Calculated properties

r2SCAN with HSE06 band edges run on Al7BN8 [Cm, No. 8], argon at an interstitial site, ordered alloy, at the chemical-potential limit that minimizes the defect formation energy, μ_Ar = 0 eV referenced to the element (remark: a lower state may be missing; the guest may have taken a host atom's site; an unsure finite-size correction; not checked against measurements) finished: formation energy (charge +3, Fermi level at VBM) = 1.95 eV
HSE06 (partly with r2SCAN force constants) + T-matrix run on C [Fd-3m], La on C's site, charge -1 (remark: not checked against measurements; from a small supercell, whose images affect the defect strongly) finished: lowest resonant phonon-scattering frequency, sharp or broad, from the scattering phase shifts = 4.3 THz
r2SCAN ΔSCF on r2SCAN+rVV10 geometries run on HfO2(001) (monoclinic, clean surface), C atom (in C2H6N; bonded to 3 H and N; one of 2 alike) of reacted SiH(NMe2)3 (split into C4H13N2Si (on Hf and O) and C2H6N (on Hf)), adsorbed at an areal density of 0.95/nm² (remark: not checked against measurements; the surface is metastable, as it has a lower form; other products may be lower) finished: C 1s core-level shift relative to C bonded to 3 H and N in gas-phase SiH(NMe2)3 = -0.50 eV, initial-state C 1s CLS (ref.: C bonded to 3 H and N in gas-phase TDMAS, SiH(NMe2)3) = 0.68 eV, ΔBE_FS(C 1s) vs. C bonded to 3 H and N in gas-phase HSi(NMe2)3 = -1.18 eV
HSE06 ΔSCF run on Si4O5N2 on Si(001), Si atom (bonded to 3 O at 1.62 to 1.68 Å and 1 N at 1.75 Å; 4.4 Å from the defect's centre; 2.8 Å into the amorphous Si4O5N2 from the other interface) at interstitial H (charge +1; 4.9 Å into the amorphous Si4O5N2 from the interface) in a stack (remark: atoms' shifts narrowly missed their lab check; one small model of the interface; the frozen core made Si's shifts 12% too large in test molecules) finished: ΔEB(Si 2p) relative to the same atom in the defect-free system = 0.43 eV
PBEsol on HSE06 geometries run on gallium arsenide (GaAs), platinum at an interstitial site, charge +1, spin 1/2, about C1 symmetry, nucleus: Ga with 4 As at 2.41 to 2.75 Å and 1 Pt at 2.49 Å, 2.75 Å from the atom with the most spin finished: spin density integrated over the atom's Voronoi cell = 0.011 electrons
DFT-HSE06 run on SiO2/Si(111), O atom (bonded to 2 Si at 1.61 to 1.62 Å with an angle of 124°; 3.4 Å from the defect's centre; 5.8 Å into the amorphous SiO2 from the interface) at an O vacancy (charge 0; 2.5 Å into the amorphous SiO2 from the interface) in a stack (remark: one small model of the interface) finished: IAO partial charge on O in the ground state = -0.91 e
DD-r2SCAN run on indium gallium zinc oxide (InGaZnO4) [P2/m, No. 10], magnesium on the zinc site neighboring a zinc vacancy, cation-ordered structure, total magnetic moment 1 μB for q = -1 and 0 μB for q = -2 (remark: one charge is never the lowest (negative U); such values missed their lab check) finished: vertical luminescence energy for conduction-band electron capture, initial defect charge -1 = 0.72 eV, vertical optical transition energy for electron ionization at q = -2 = 3.37 eV, vertical emission energy for radiative capture of a hole by the defect in charge state -2 = 0.71 eV, vertical photoionization energy for hole emission from charge state -1 = 3.36 eV
r2SCAN with HSE06 band edges run on rutile GeO2 [P42/mnm], interstitial Pd, with the pure elements as reservoirs (remark: a lower state may be missing; not checked against measurements) finished: formation energy for EF in the middle of the band gap = 5.80 eV, q minimizing the formation energy E_f(q) at EF = Eg/2 above the VBM = 2 e
ωB97M-V/C-PCM//B3LYP-D4 run on H2O + Si(OH)3(PH2) → Si(OH)4 + PH3 (in water), undissociated species, c = 1 mol/L, pure H2O as implicit solvent only (remark: checked against only a few measurements) finished: reaction free energy at 25 °C = -103.4 kJ mol⁻¹
TASK on r2SCAN geometries run on F-43m AlSb with [O_Sb] = 1.1×10²¹ cm⁻³ (6.25% of Sb sites), neutral dopants in periodic images, cell of undoped host at r2SCAN+rVV10, 3m, no SOC (remark: not checked against measurements) finished: net magnetic moment per dopant = 1 Bohr magnetons, O magnetic moment = 0.03 Bohr magnetons, moment carried by the atoms neighbouring oxygen = 0.21 Bohr magnetons
DFT-PBEsol run on α-cristobalite SiO2(101) surface with 4.9 single silanol groups per nm², band of the symmetric Si-C stretch of CH3 bonded to Si (one mode per cell) at the reacting site after the step O-H* + SiMe3(NMe2) → O-SiMe3* + HNMe2, 1.6 nm² surface cell (remark: not checked against measurements; the product may have lower forms; less sure, as it couples to atoms that were held; rough, from few k-points) finished: in-plane infrared intensity Ix + Iy per cell = 4.7 km/mol
DFT-PBEsol run on Σ99 (771)[1-10] symmetric tilt grain boundary in rock-salt MgO (remark: from thin grains and few k-points, so it can be tenths of an eV off; a lower structure may exist; may depend on the cell's size) finished: highest occupied level minus bulk valence band maximum = 0.51 eV, lowest unoccupied state relative to the bulk CB minimum = -0.40 eV
binary-encounter-Bethe (BEB) theory on G0W0 levels//ωB97X-D3(BJ) run on gaseous GaH2(OiPr), name: dihydrido(isopropoxo)gallium (remark: not checked against measurements) finished: electron energy E_max at peak ionization cross section = 78 eV
HISS run on V_O + NH complex near the a-Al2O3/a-SiO2 interface, z = 1.2 Å into amorphous Al2O3, with z = 0 at interface 1 (remark: one site in one model; a metastable level in HSE06; the passivant doesn't stay bonded at the defect; the same calculation in HSE06 missed its lab check) finished: thermodynamic charge-state transition energy (+2/+1) measured from the valence band top of amorphous Al2O3 = 1.90 eV, thermodynamic charge-state transition energy (+1/0) measured from the valence band top of amorphous Al2O3 = 1.82 eV
rev-vdW-DF2 on r2SCAN+rVV10 geometries run on amorphous Si40O70 cell representing SiOₓ at x = 1.75, reaction Si-Si + H2 → Si-H + H-Si of one molecule with one Si-Si bond, at one 2.33 Å bond picked for a low transition state and as typical, with the attacked Si bonded to 3 O and 1 Si, and the leaving Si to 2 O and 2 Si at angles of 103°, 113° and 114° to the bond (remark: not checked against measurements; the glass is a bond-switching model) finished: E(pre-reaction complex) − E(empty glass) − E(free molecule) = -0.10 eV
optB86b-vdW run on bilayer of GaSe-type Ga2SSe (Se-Ga-Ga-S from the bottom) on GaSe in AbbA BaaB stacking, site order bottom to top, uppercase = anion, coherently strained layers (remark: not checked against measurements; sensitive to the choice of valence shells) finished: interlayer distance between facing atomic planes = 3.260 Å
r2SCAN molecular dynamics run on Si(100)-(2×1):H surface (one H per dimer atom) after substitution of I for H at 6.8 sites/nm², recoil ejection of I from the surface, PKA: outermost I with 1 I–Si bond to the surface, direction: outward normal, cell: 1.18 nm², temperature: 0 K (remark: this method missed its lab check on differences between elements' cohesive energies; from the kinematics of one elastic head-on hit from behind, so not a sputtering threshold) finished: E_min for He ions to deliver the threshold recoil = 30.1 eV, E_min for Ne ions to deliver the threshold recoil = 7.53 eV, E_min for Ar ions to deliver the threshold recoil = 4.90 eV, E_min for Kr ions to deliver the threshold recoil = 3.72 eV, E_min for Xe ions to deliver the threshold recoil = 3.57 eV, lowest primary electron energy able to impart the threshold recoil = 176 keV
DFT-PBEsol run on Cu2Al3 intermetallic [P-3m1, No. 164], antisite disorder, long-range atomic order 0.75, ordered limit 1, random limit 0 (remark: a cell changed shape, which a film might not allow) finished: shortest Cu–Cu distance = 2.44 Å, shortest Cu–Al distance = 2.37 Å, shortest Al–Al distance = 2.50 Å
r2SCAN+rVV10 with HSE06 band edges run on In3AlAs4 [P-43m], Ag on Al's site, an ordered alloy finished: ZPL (h⁺ capture at q = -2) = 0.58 eV, Franck-Condon shift dFC for capture of a hole by a center of charge -2 = 0.11 eV, mean phonon energy Eph for capture of a hole by the -2 charge state = 14 meV, lower-bound estimate of the Huang–Rhys parameter S for hole trapping in charge state -2 = 8.4, classical energy barrier for hole capture by multiphonon emission at charge -2 = 0.47 eV, photoluminescence linewidth at room temperature for recombination of a valence-band hole with the defect in charge state -2 = 0.18 eV
DFT-r2SCAN run on interstitial H in a non-crystalline In-Ga-Sn mixed oxide (In:Ga:Sn = 4:1:1 by moles of metal), site average, O bonded to 1×In + 2×Sn (remark: a learned potential made the glass; not checked against measurements) finished: ΔE vs the average O site for the +1 charge state = 0.03 eV
r2SCAN-D4//ωB97X-D3(BJ) run on gas-phase dissociative electron attachment e⁻ + Zr(vinyl)(NMe2)3 → Zr(NMe2)3⁻ + C2H3 (remark: not checked against measurements) finished: thermochemical threshold at 0 K = 3.24 eV
DFT-r2SCAN run on Re [P6_3/mmc, No. 194], stretched along [2-1-10], otherwise unconstrained (remark: in r2SCAN the structure is unstable, or nearly so, even before it's strained; the structure may change to another form before the highest stress) finished: ΔV/V0 at 15.6% tensile strain = 3.1 %, ΔV/V0 at 16.2% tensile strain = 3.1 %, ΔV/V0 at 17.5% tensile strain = 3.0 %
DFT-HSE06 run on gallium nitride (GaN), indium on the gallium site neighboring a nitrogen vacancy, charge 0, spin 1/2, about Cs symmetry, nucleus: N with 4 Ga at 1.94 to 1.95 Å, 5.05 Å from the atom with the most spin, mean of 2 alike finished: l = 1 component of the spin population in the atom's PAW sphere = 0.025 electrons
RPBE//rev-vdW-DF2 run on the reaction Ti(CH3)2Cp2* → Ti(cyclo[CCHCHCHCH])(CH3)2(Cp)* + H* on Si-terminated C54-TiSi2(111) precovered with 2.8 (Cp) per nm², 1.82 nm² cell (remark: the surface itself rearranges; the reactant is unbound in this method, so this means little) finished: activation barrier relative to the adsorbed reactant = 2.69 eV
DFT-PBEsol run on Ir(111) with 0.25 ML of O in fcc hollows, (2×2), band of the skeletal bend at C bonded to three C and Ru (the 2nd highest in wavenumber of 4 such; one mode per cell) at the reacting site after the step Ru(EtCp)2 → C14H17Ru* + H* (Ru(EtCp)2 dissociates at a C-H bond of an ethyl's CH3), 1.0 nm² surface cell (remark: not checked against measurements; the product may have lower forms) finished: infrared intensity per cell for polarization perpendicular to the surface = 0.3 km/mol
DFT-r2SCAN run on titanium oxide (TiO2) [I4_1/amd, No. 141], anatase, uniaxial-stress tensile loading along [001] finished: bond distance r_Ti–O (bond with the largest elongation, ε_tensile = 0%) = 1.986 Å, bond distance r_Ti–O (bond with the largest elongation, ε_tensile = 1%) = 1.994 Å, bond distance r_Ti–O (bond with the largest elongation, ε_tensile = 2.5%) = 2.007 Å, bond distance r_Ti–O (bond with the largest elongation, ε_tensile = 5%) = 2.031 Å, bond distance r_Ti–O (bond with the largest elongation, ε_tensile = 7.5%) = 2.056 Å, bond distance r_Ti–O (bond with the largest elongation, ε_tensile = 10%) = 2.084 Å
HSE06 ΔSCF on r2SCAN geometries run on gallium zinc oxide (amorphous, 1 Ga per 1 Zn), Ga atom (with a share of the trapped electrons; neighbours O at 1.90, 1.90 and 1.92 Å; nearest metal Zn at 2.34 Å; 1.37 Å from the defect) at an O vacancy (charge 0; the missing O was bonded to 2 Ga and 1 Zn; nearest metals Ga at 1.4 Å, Zn at 1.9 Å, Ga at 2.0 Å, Ga at 3.3 Å and Ga at 3.4 Å) (remark: not checked against measurements; a learned potential made the glass) finished: ΔBE(Ga 2p) relative to the Ga mean in the defect-free film = -1.07 eV
DFT-r2SCAN run on titanium tantalum nitride (TiTaN2) [I4_1/amd, No. 141], vacancy-mediated migration of zinc, ordered alloy, substitutional on the N site, paired with a N vacancy finished: QB(Zn, TS) from Bader charge analysis = -0.65 e, m_Zn at the TS = 0 Bohr magnetons, defect relaxation volume in the saddle-point configuration = 14.1 Å3, nearest zinc-nitrogen distance at the transition state = 1.86 Å, nearest zinc-titanium distance at the transition state = 2.35 Å, nearest zinc-tantalum distance at the transition state = 2.36 Å
DFT-r2SCAN run on rhombohedral LaAlO3 [R-3c], Hf on Al's site next to Mg on Al's site, charge 0, atom: O with 1 Mg at 1.95 Å, 1 Hf at 1.98 Å and 4 La at 2.40 to 3.11 Å, 1.9 Å from the defect finished: ground-state q_Bader(O) = -1.39 e, defect-induced change in the Bader charge on oxygen = 0.16 e
DFT-r2SCAN run on amorphous 1:1:4 indium-gallium-zinc oxide, 12 O atoms (those within 4 Å of the defect) at an O vacancy (charge 0; the missing O was bonded to 2 In and 2 Zn; nearest metals In at 1.5 Å, Zn at 1.8 Å, Zn at 2.2 Å, Ga at 3.0 Å and In at 3.1 Å) (remark: not checked against measurements; a learned potential made the glass) finished: mean O 1s ΔBE (initial state, same atoms, defective minus defect-free) = 0.21 eV
G0W0@ωB97X-D3(BJ)//ωB97X-D3(BJ) run on gaseous Ga(NCO)3, name: tris(isocyanato)gallium (remark: not checked against measurements) finished: ionisation energy of occupied level 2, counted from the highest, degenerate levels grouped = 12.0 eV, ionisation energy of occupied level 3, counted from the highest, degenerate levels grouped = 12.4 eV, ionisation energy of occupied level 4, counted from the highest, degenerate levels grouped = 16.2 eV, ionisation energy of occupied level 5, counted from the highest, degenerate levels grouped = 16.4 eV, ionisation energy of occupied level 6, counted from the highest, degenerate levels grouped = 17.0 eV, ionisation energy of occupied level 7, counted from the highest, degenerate levels grouped = 17.7 eV
HSE06 on r2SCAN geometries run on amorphous 1:4:1 indium-gallium-zinc oxide, O vacancy holding one H (charge 0; as H on metal; the missing O was bonded to 3 Ga and 1 Zn; nearest metals Ga at 1.7 Å, Ga at 1.9 Å, Ga at 2.5 Å, Zn at 2.7 Å and Ga at 3.6 Å) (remark: not checked against measurements; a learned potential made the glass; it may ionize in a larger cell; this form is never the stable one in HSE06) finished: rms width of the whole ESR spectrum from In, Ga and H hyperfine coupling = 691.9 mT, rms EPR linewidth ΔB_rms (whole pattern, In, Ga and H hyperfine structure, top-contributing nucleus left out) = 22.8 mT, spin participation ratio (as a fraction of a cell of about 170 atoms) = 0.028